Simulation summary

PBEsol predicts that Al diffusion along the Σ7 (111) twist grain boundary in fcc Cu (remark: the same calculation in r2SCAN missed its lab check) has an activation energy for migration of the Al–vacancy pair on Cu sites along [3-2-1] of 0.97 eV and an activation energy for migration of the Al–vacancy pair on Cu sites along [14-5] of 0.99 eV.